First-principles data

## O_i in a-In-Ga-Zn-O (In:Ga:Zn = 3:1:1), site relaxing to a peroxide at q = 0, with O–Zn = 1.97 Å and O–Ga = 2.04 Å on one O, O–In = 2.09 and 2.19 Å on the other
HSE06 (relaxed in HSE06) results
remark: a learned potential made the glass; not checked against measurements, and a related check on crystals missed; one site in one model
defect correlation energy U_eff: -1.46 eV

## alpha-gallium mononitride, substitutional Mn on the Ga site (Mn_Ga), charge 0, spin 2, about C3v symmetry, nucleus: Ga with 4 N at 1.93 to 1.96 Å, 3.19 Å from the atom with the most spin, mean of 6 alike
r2SCAN on HSE06 geometries results
remark: the sign means little, as η is near 1
e²qQ/h for ⁶⁹Ga: 4.36 MHz

## BCl₃ adsorbed on Ru(0001)-(2×2)-O with 0.25 ML O in hcp hollows, coverage 0.99 per nm², reacted: split into BCl2 (on O and Ru) and Cl (on Ru), 1 B-Cl bond opened
r2SCAN+rVV10 results
remark: not checked against measurements; other products may be lower
E_ads for reactive adsorption from the gas phase (negative if exothermic): -2.85 eV

## free pair of neutral technetium and ruthenium atoms, b = 0 trajectory on the lowest electronic state found, as a function of relative translational energy
scalar-relativistic ωB97M-V results
remark: not checked against measurements
minimum interatomic separation R_min in a collision at 1 eV: 1.661 angstrom
minimum interatomic separation R_min in a collision at 3 eV: 1.606 angstrom
minimum interatomic separation R_min in a collision at 10 eV: 1.486 angstrom
minimum interatomic separation R_min in a collision at 30 eV: 1.327 angstrom
minimum interatomic separation R_min in a collision at 100 eV: 1.112 angstrom
minimum interatomic separation R_min in a collision at 300 eV: 0.905 angstrom

## dissociation of gaseous BF(OH)₂ into BF(OH) and OH
PBE0-D3(BJ)//ωB97X-D3(BJ) results
remark: not checked against measurements
bond dissociation energy (BDE) at 0 K: 6.16 eV

## amorphous InGaZnO₄ (a-InGaZnO₄), O atom (bonded to 3 In and 1 Ga; 3.44 Å from the defect) at an O vacancy holding one H (charge +1; as H on metal; the missing O was bonded to 1 In, 1 Ga and 1 Zn; nearest metals Zn at 2.0 Å, Ga at 2.0 Å, In at 2.5 Å, Ga at 2.7 Å and Ga at 3.1 Å)
HSE06 on r2SCAN geometries results
remark: such values missed their lab check; a learned potential made the glass; the sign means little, as η is near 1
¹⁷O NMR quadrupolar coupling parameter C_Q: -2.40 MHz

## α-quartz silicon(IV) oxide in P3₂21, substitutional As on the Si site (As_Si)
r²SCAN results
N_unpaired (q = +1): 0.0
N_unpaired (q = 0): 1
N_unpaired (q = -1): 0.0
μ_As in the PAW sphere at defect charge state q = 0: 0.23 μ_B

## amorphous Al2O3 on amorphous InGaZn4O7, added N atom (bonded to 1 O at 1.50 Å, 2 Al at 1.88 to 1.94 Å and 1 Zn at 2.19 Å; 2.1 Å into the amorphous Al2O3 from the interface) at an O vacancy with 2 N in place of 2 O beside it (charge +2; 1.2 Å into the amorphous Al2O3 from the interface) in a stack
HSE06 ΔSCF results
remark: atoms' shifts narrowly missed their lab check; one small model of the interface; includes a wider rearrangement of the stack
E_B(N 1s) with respect to the VBM of a-InGaZn₄O₇, calibrated with a single experimental peak: 396.19 eV

## hydroxylated m-ZrO₂(-111) with 4.5 × 10¹⁴ bridging OH/cm², reaction O-H* + Hf(NMe2)4 → O-Hf(NMe2)3* + HNMe2 (Hf(NMe2)4 = tetrakis(dimethylamido)hafnium) at a full inhibitor layer of aniline (bound by aniline + OH* → C6H6N* + H2O; 2.3 per nm²), supercell area of 1.33 nm²
r2SCAN+rVV10 results
atoms-in-molecules (AIM) charge of the reacting H atom at the transition state: 0.57 e
atoms-in-molecules (AIM) charge of the reacting Hf atom at the transition state: 2.48 e
atoms-in-molecules (AIM) charge of the reacting N atom at the transition state: -1.26 e

## a-InGaZnO (In:Ga:Zn = 4:2:3), Ga atom (bonded to 5 O; 3.86 Å from the defect) at interstitial H (charge -1; as H on metal; nearest metals In at 1.8 Å, Ga at 2.3 Å, Ga at 2.7 Å, Zn at 2.8 Å and Zn at 3.0 Å)
HSE06 on r2SCAN geometries results
remark: such values missed their lab check; a learned potential made the glass; usually not the lowest form at this charge
⁷¹Ga quadrupole coupling constant (C_Q): 10.4 MHz

## monoclinic (P21/c) ZrO2 with Ga on 6.25% of the cation sites and V on 6.25% of the cation sites, stress-free, one quasi-random Zr28Ga2V2O64 cell
LDA results
mean strain-clamped static permittivity, electronic plus ionic: 22.5
smallest principal component of the clamped static dielectric tensor: 17.0
second-largest principal static permittivity at constant strain: 25.2
largest principal low-frequency dielectric constant, clamped (fixed strain): 25.3

## the gas-phase dissociative ionization e⁻ + HfH2Cl → HfHCl⁺ + H + 2 e⁻
ωB97M-V//ωB97X-D3(BJ) results
remark: not checked against measurements
0 K thermochemical threshold energy: 10.37 eV

## activated complex through which SiCl₄ and Si₂H₆ exchange ligands in the gas phase to form SiHCl₃ and SiH₃SiH₂Cl, on the singlet potential energy surface
ωB97X-D3(BJ) results
imaginary-mode wavenumber (magnitude): 256 cm^-1
internuclear distance R(Si–Si) of the extra bond between the two reacting species: 2.98 angstrom
Mayer bond order of the additional Si–Si bond between the two reactants: 0.14
overall charge on the first reactant's atoms by Hirshfeld (stockholder) partitioning: -0.02 e

## amorphous In₂O₃ (a-In₂O₃), O atom (bonded to 4 In; 2.28 Å from the defect) at interstitial H (charge +1; as a hydroxyl; nearest metals In at 2.5 Å, In at 2.5 Å, In at 2.6 Å, In at 2.7 Å and In at 2.8 Å)
r²SCAN results
remark: such values missed their lab check; a learned potential made the glass
¹⁷O NMR quadrupolar coupling parameter C_Q: -2.70 MHz
quadrupole asymmetry parameter η: 0.72

## free-standing (001) slab of tetragonal (P42/nmc) Hf₀.₅Zr₀.₅O₂ with 4 cation layers, orientation referred to a 3.6 Å × 3.6 Å × 5.2 Å cell, cation planes alternately Hf and Zr, 2 surface O per 26 Å² on each face replaced with 2 F apiece
r2SCAN+rVV10 results
remark: not checked against measurements; the film left that phase as it relaxed, and what it became depends on the search
ECN of cation layer 1 from each surface, averaged over the two sides: 7.6
ECN of cation layer 2 from each surface, averaged over the two sides: 6.9

## TiCl₄ adsorbed on a fluorinated α-Al₂O₃(1-102) surface bearing 8.2 terminal F/nm² and 8.2 bridging F/nm², coverage 0.82 per nm², reacted: split into TiCl3 (on F) and Cl (on Al), 1 Ti-Cl bond opened
ωB97M-V//r2SCAN+rVV10 results
remark: not checked against measurements; the surface is metastable, as it has a lower form; other products may be lower
E_ads for reactive adsorption from the gas phase (negative if exothermic): -2.46 eV

## OSG network (SiCOH) of composition Si₃₂C₁₆O₄₈H₃₂ whose bridging units are 25% CH₂, one H2O molecule, most favorable site in one cell, center to nearest glass atom 2.52 Å before insertion, shortest contact after insertion 2.09 Å for H–O
PBE0-D3(BJ) on r2SCAN+rVV10 geometries results
remark: not checked against measurements; the glass is a bond-switching model
incorporation energy relative to the isolated gas species (negative if bound): -0.49 eV

## the reaction SiH2Cl* → SiHCl* + H* on Si-terminated TiSi(210) (axes b < c < a)
harmonic transition-state theory on optB88-vdW//rev-vdW-DF2 results
remark: the same calculation in rev-vdW-DF2 missed its lab check on barriers
log10 of the forward rate constant in s⁻¹ at 200 °C: 9.7
log10 of the forward rate constant in s⁻¹ at 300 °C: 10.3
log10 of the forward rate constant in s⁻¹ at 400 °C: 10.8
300 °C reverse rate constant per site at unit coverages, log10(k/s⁻¹): 11.1

## amorphous ternary oxide containing indium and gallium in a mole ratio of 1 to 1, O atom (bonded to 2 In and 1 Ga; 3.10 Å from the defect) at interstitial H (charge -1; as H on metal; nearest metals Ga at 1.6 Å, In at 1.9 Å, Ga at 2.7 Å, In at 2.9 Å and Ga at 3.0 Å)
LAK on r2SCAN geometries results
remark: such values missed their lab check; a learned potential made the glass; usually not the lowest form at this charge
¹⁷O NMR quadrupolar coupling parameter C_Q: 4.60 MHz

## gaseous LaFCl2, name: dichlorofluorolanthanum
binary-encounter-Bethe (BEB) theory on Hartree-Fock orbitals with an ωB97M-V threshold results
remark: not checked against measurements; Hartree-Fock's electronic state may differ from DFT's
k_ion (Maxwellian electrons, k_BT = 2 eV): 2.1e-16 m³/s
k_ion (Maxwellian electrons, k_BT = 3 eV): 2.1e-15 m³/s
k_ion (Maxwellian electrons, k_BT = 5 eV): 1.5e-14 m³/s
k_ion (Maxwellian electrons, k_BT = 10 eV): 8e-14 m³/s

## 4H-carborundum, W interstitial defect (Wᵢ), 4H stacking, Q = +3 e, electron spin 1/2, symmetry ≈ Cs
r2SCAN on HSE06 geometries results
net spin magnetization summed over all C sites: 0.45 electrons
net spin magnetization summed over all Si sites: 0.15 electrons
net spin magnetization summed over all W sites: 0.39 electrons

## polar orthorhombic (Pca21) HfO2 with Ni on 6.25% of the cation sites and compensating vacancies on 3.12% of the O sites, stress-free, one quasi-random Hf30Ni2O62 cell, single domain, axis 1 the long one and 3 along the polarization as counted from fluorite
r2SCAN+rVV10 results
remark: not checked against measurements
piezoelectric stress constant e33: -0.88 C/m2
piezoelectric stress constant e31: -0.94 C/m2
piezoelectric stress constant e32: -1.11 C/m2
piezoelectric stress constant e15: -0.07 C/m2
piezoelectric stress constant e24: 0.61 C/m2

## Ge(100)-p(2×2) + 12.5 Cl/nm², adsorbed on the bare buckled-dimer surface, removal of one surface atom as GeCl4(g), cell area 1.28 nm²
RPBE//r2SCAN+rVV10 results
remark: not checked against measurements; a rebuilt layer, which a real surface needn't reach; an upper bound
removal energy at the easiest site found, with any ligands taken from the surface: 0.35 eV

## elemental silicon (Si) in Fd-3m, interstitial Ti at the Frank partial of interstitial type, Burgers vector 1/3⟨111⟩, line along ⟨110⟩, fault plane (111), core structure: 5/7 ring, with every atom fourfold, one defect per 15.4 Å of line
HSE06 on r2SCAN geometries results
remark: not checked against measurements
lowest-formation-energy charge state in the dislocation core, E_F at midgap: 1 e
lowest-formation-energy charge state in the bulk crystal, E_F at midgap: 1 e
ε(+1/0) − E_VBM,bulk at the core: 0.67 eV
charge transition level ε(+2/+1) in the bulk, relative to the VBM: 0.14 eV
charge transition level ε(+1/0) in the bulk, relative to the VBM: 1.07 eV